Simulation summary

| formula | space group | functional | remark | mixing energy relative to GeO2 and HfO2 in the P42/mnm structure [meV atom⁻¹] |
|---|---|---|---|---|
| HfGe3O8 | Immm | DFT (r2SCAN) | doubtful: it includes the strain energy of another functional's geometry | 74.78 |